When the reaction CCCH2CH2C(O)O* → CCCH2CHC(O)O* + H* on Ir(100) is calculated with harmonic transition-state theory on r²SCAN+rVV10//rev-vdW-DF2 (remark: the same calculation in rev-vdW-DF2 missed its lab check on barriers), the decadic logarithm of the forward rate coefficient in s⁻¹ at 200 °C is 4.9, the decadic logarithm of the forward rate coefficient in s⁻¹ at 300 °C is 6.2, the decadic logarithm of the forward rate coefficient in s⁻¹ at 400 °C is 7.1 and the log10(k_rev/s⁻¹) at 300 °C, per site at unit coverages is 4.3.